According to r2SCAN, Hf2AlSi2 [P4/mbm] has a magnetization M of 0.00 μB/atom.
According to r2SCAN, Ti₆Ba₇O₁₉ [C2/m] has a magnetization M of 0.00 μB/atom.
At the r2SCAN+rVV10 level, ordered In₀.₅Ga₀.₅O [R-3m] shows a magnetization M of 0.00 μB/atom.
According to r2SCAN, NbHoRa₂O₆ [Fm-3m] (remark: 4f moments left out) has a magnetization M of 0.00 μB/atom.
According to r2SCAN+rVV10, In₉Co₂Na [P6/mmm] (remark: the magnetic order is undecided) has a magnetization M of 0.00 μB/atom.
At the r2SCAN level, Y2NiGe [Amm2] shows a magnetization M of 0.00 μB/atom.
According to r2SCAN, CsLuCdTe3 [Cmcm] has a magnetization M of 0.00 μB/atom.
At the r2SCAN+rVV10 level, Ga₂CaSe₄ [P-3m1] shows a magnetization M of 0.00 μB/atom.